Calculated properties

According to r2SCAN+rVV10, Ag$_{2}$SbZr$_{5}$ in I4/mcm has a heat of formation of -0.23 eV atom⁻¹.
According to DFT (r2SCAN), C$_{3}$Hf$_{2}$Ta in P$\bar{3}$m1 has a heat of formation of -0.99 eV atom⁻¹.
At the r2SCAN+rVV10 level, Bi$_{2}$Ge$_{3}$Se$_{6}$ in R3m shows a heat of formation of -0.25 eV atom⁻¹.
At the DFT (r2SCAN) level, ordered Na$_{0.875}$Li$_{0.125}$ in P4/mmm shows a heat of formation of 0.01 eV atom⁻¹.
According to DFT (r2SCAN), C$_{5}$N$_{18}$Na$_{2}$Th$_{8}$ in I4/mmm has a heat of formation of -1.19 eV atom⁻¹.
At the DFT (r2SCAN) level, Bi$_{8}$Co$_{7}$Zr$_{8}$ in F$\bar{4}$3m shows a heat of formation of -0.38 eV atom⁻¹.
At the r2SCAN+rVV10 level, Bi3OTe3 in P63/m shows a heat of formation of -0.39 eV atom⁻¹.
According to r2SCAN+rVV10, BiCs$_{4}$KO$_{3}$Ta in Cmc2$_{1}$ has a heat of formation of -1.60 eV atom⁻¹.
According to DFT (r2SCAN), chalcopyrite As$_{2}$CdSi has a heat of formation of -0.20 eV atom⁻¹. In experiments on it, the formation enthalpy is -74.5 kJ/mol.
According to DFT (r2SCAN), MgB2C2 in Cmce has a heat of formation of -0.23 eV atom⁻¹.
According to hybrid DFT (HSE06), B$_{2}$Be$_{2}$O$_{5}$ in C2 has a heat of formation of -2.56 eV atom⁻¹.
At the r2SCAN+rVV10 level, Er2RhSi3 in P63/mmc shows a heat of formation of -1.01 eV atom⁻¹.
According to DFT (r2SCAN), TaTe$_{4}$Ti$_{4}$ in I4/m has a heat of formation of -0.75 eV atom⁻¹.
According to DFT (r2SCAN), ordered Ta$_{0.5}$Nb$_{0.5}$B in Amm2 has a heat of formation of -0.87 eV atom⁻¹.
According to hybrid DFT (HSE06), Co$_{2}$La$_{2}$O$_{8}$SrTh in P4/mmm has a heat of formation of -2.91 eV atom⁻¹.
At the r2SCAN+rVV10 level, C$_{3}$Mg$_{2}$Th$_{2}$ in I2$_{1}$3 shows a heat of formation of 0.01 eV atom⁻¹.